Simulation summary

- AgSSeY [P3m1, #156], -1% equibiaxial strain in (0001): GGA-PBEsol min. optical phonon freq. at Γ (imag. as negative) 15.48 cm⁻¹, mean clamped-ion dielectric constant 8.141, zero-frequency electronic refractive index (directional average) 2.853, refractive index difference n$_{e}$ − n$_{o}$ -0.017
- CMo$_{3}$N$_{3}$Ru [Pm, #6]: HSE formation enthalpy -0.10 eV per atom
- CN$_{4}$Ti$_{2}$ [P$\bar{3}$m1, #164]: GGA-PBEsol directionally averaged hole effective mass (harmonic mean) 0.989 mₑ, G$_{Hill}$ 27.73 GPa, VRH-averaged elastic modulus E 79.23 GPa, C$_{11}$ 218.8 GPa, C$_{12}$ 165.4 GPa
- Zn7Se4S2Te [Cm], +1.8% shear strain between [001] and [010]: HSE calculated band gap E$_{g}$ 1.86 eV